Calculated properties

tetragonal CuAgTlAlS4 (I-4); DFT (LDA); Hill shear modulus 23.14 GPa; Hill Young's modulus EH 63.01 GPa; elastic stiffness coefficient c11 96.15 GPa; elastic stiffness coefficient c12 67.87 GPa; elastic stiffness coefficient c13 66.06 GPa; elastic stiffness coefficient c33 91.29 GPa